DFT results

HSE06+rVV10 on r²SCAN+rVV10 geometries run on one Pd atom on free-standing monolayer h-BN with a single B vacancy, at 2% biaxial tension (remark: not checked against measurements; leaving the opening costs more) finished: cross-layer diffusion barrier starting at the landing site = 1.37 eV
rev-vdW-DF2 run on substitutional Ag at a lattice site 4.0 Å below the stepped Mo(321) surface (remark: this method missed its lab check on pure metals) finished: E_sub (Ag replacing Mo, solid Ag and Mo as references) = 1.82 eV
transition-state theory on r²SCAN+rVV10 run on clean TiN(100), reaction [C2H2N3]* + Ru(tmm)(CO)3 → [C2H2N3]Ru(tmm)(CO)2* + CO (Ru(tmm)(CO)3 = tricarbonyl(trimethylenemethane)ruthenium) at a full inhibitor layer of 1,2,4-triazole (bound by triazole → C2H2N3* + ½ H2; 5.6 per nm²), less one molecule per cell,, 1.78 nm² cell, gas at 10 Pa (remark: not checked against measurements; its electronic state is in doubt; with estimated vibrations) finished: log₁₀ of the net reaction rate per surface site (s⁻¹) at 150 °C, side reactions ignored = -11.5, log₁₀ of the net reaction rate per surface site (s⁻¹) at 250 °C, side reactions ignored = -9.8, log₁₀ of the net reaction rate per surface site (s⁻¹) at 350 °C, side reactions ignored = -8.6
DFT (r2SCAN) run on vacant O site near the boundary between non-crystalline HfO2 and non-crystalline Al2O3, 4.2 Å into the amorphous Al2O3 from interface 2, at a site bonded to 3 Al (remark: one site in one model; a nearby site is lower; a lower state of another sort isn't counted; a lower structure may be missing; the same calculation in HSE06 missed its lab check) finished: disproportionation energy U_eff for 2 D^q → D^(q+1) + D^(q−1), q = +1 = -1.00 eV
DFT (r2SCAN) run on amorphous InGaZnO4 generated with a cooling rate of 3 K/ps, Zn atom (neighbours O at 1.96, 2.09 and 2.18 Å; H at 1.54 Å; nearest metal Ga at 3.07 Å; 1.54 Å from the defect) at interstitial H (charge -1; as H on metal; nearest metals Zn at 1.5 Å, Ga at 2.5 Å, Ga at 2.7 Å, In at 2.9 Å and Ga at 3.0 Å) (remark: such values missed their lab check; a learned potential made the glass; usually not the lowest form at this charge; includes a lasting rearrangement of the glass) finished: ⁶⁷Zn quadrupolar coupling constant C_Q = -36.1 MHz, electric field gradient asymmetry parameter = 0.67
BEEF-vdW on rescaled rev-vdW-DF2 geometries run on Al/Ir-terminated IrAl(110) with one Ir atom 4.4 Å below the surface replaced by Ni (remark: the same calculation in rev-vdW-DF2 missed its lab check on pure metals) finished: formation energy of substitutional Ni with respect to elemental solid Ir and ferromagnetic bulk Ni = 0.76 eV
hybrid DFT (HSE06) run on C on O's site in a stack of orthorhombic Hf0.5Zr0.5O2 between TiN(111) electrodes, 1.4 Å from the electrode's outer plane at interface 1, at a site bonded to 3 Ti + 1 Zr, 6.3×10¹³ per cm² (remark: one site in one model; the defect moves or rebonds away from this site; run without spin) finished: change in the electrode's Bader electron count caused by the defect = -0.26, QTAIM atomic charge of C = -2.07 e
r²SCAN+rVV10 run on CF2 on the (101) face of fluorinated anatase TiO2 with 5.2 terminal F and 5.2 bridging F per nm², coverage 0.86 per nm², intact (remark: not checked against measurements; at best metastable, as a reacted form is lower in r2SCAN+rVV10) finished: electronic adsorption energy ΔE_ads, exothermic negative = -0.31 eV
HISS run on regular Al-O bond near the interface of Al2O3 on GaN(0001), 1.6 Å into the amorphous Al2O3 from interface 1, the Ga face, (0001), of GaN against Al2O3, total charge 0, reaction: Al-O + H2O → Al-OH + H-O (remark: one path at one site in one model; the bonds that change differ from those named; more than one step, with one saddle converged; not checked against measurements) finished: relative energy of the transition state (zero: separated neutral site and H2O gas molecule) = 1.29 eV
DFT-PBEsol run on wurtzite gallium(III) nitride, vacancy-mediated S diffusion on the N sublattice, path: the lowest for long-range travel within one plane, charge +2 (remark: the pair may not be bound; not checked against measurements) finished: migration energy = 3.82 eV
r²SCAN + defect scattering theory run on IrSi (iridium monosilicide) in Pnma, Ir self-interstitial (remark: not checked against measurements; the crystal distorts easily, so it may depend on the cell; only the initial slope, as a whole at.% may add far less; may depend on the cell's size; may not be converged with the cell's size) finished: orientationally averaged specific residual resistivity (dilute limit) = 191 μΩ cm per at.%, a-axis residual resistivity per atomic percent in the dilute limit = 369 μΩ cm per at.%, dilute-limit defect resistivity per at.% for current along b = 44.7 μΩ cm per at.%, c-axis residual resistivity per atomic percent in the dilute limit = 160 μΩ cm per at.%
r²SCAN+rVV10 run on one bismuth atom on a suspended hexagonal BN single layer with a four-atom nanopore centred on a missing B site, its three neighbours also missing, where it lands (remark: this method missed its lab check) finished: atom–sheet distance, measured from the sheet's mid-plane = 1.94 Å